crystal; space group; system; functional; conduction-band effective mass [m₀]
Al3As5In3P; Cm, No. 8; -3% uniaxial strain along [001]; LDA; 0.06
GeSi2; P3m1, No. 156; -1% uniaxial strain along [0001]; LDA; 0.26
CN4Si2; Aea2, No. 41; +3.6% biaxial strain in the (001) plane, other dimensions held; PBE; 0.90
Hf3ZrO8; P-4m2; +1.6% biaxial strain in the (110) plane; PBEsol; 0.93